Simulation summary

DFT (r2SCAN) predicts that tetragonal CaLa4N4 (I4/m, tetragonal) has a density of 5.91 g/cm³, an energy above competing phases of 33 meV/atom, a cohesive energy of 5.43 eV/atom and a states at Fermi level of 0.26 per eV per atom.
HSE06, as a correction to r2SCAN+rVV10 predicts that the (001) surface of scheelite-type CaMoO4 (I41/a) has an ionisation energy by HSE06 of 8.52 eV and an electron affinity by HSE06 of 3.67 eV.